Simulation summary

Compound & System & Theory & Remark & Instantaneous separation r between the projectile and its nearest neighbour at 0.8 fs [angstrom] & Instantaneous separation r between the projectile and its nearest neighbour at 5 fs [angstrom] & Instantaneous separation r between the projectile and its nearest neighbour at 9.2 fs [angstrom] & Instantaneous separation r between the projectile and its nearest neighbour at 13.5 fs [angstrom] & Instantaneous separation r between the projectile and its nearest neighbour at 18.8 fs [angstrom] & Instantaneous separation r between the projectile and its nearest neighbour at 20.1 fs [angstrom] \\
\hline
Si(100)-(2×1), with one Cl on each dimer atom & one impact of a neutral 50 eV Ar atom, incident along the normal, aimed at a point 0.1 Å from the highest atom, which is Cl, on a line that passes 0.10 Å from Cl 1.9 Å above the top and 0.67 Å from Si at the top, slab at 0 K, depths below the host's highest atom, negative above it & r2SCAN molecular dynamics & one trajectory, not a mean & 3.68 & 3.03 & 2.38 & 1.76 & 1.35 & 1.38 \\